First-principles data

formula	space group	functional	formation energy [eV per atom]
ZrNbAl	Amm2	r2SCAN meta-GGA	-0.4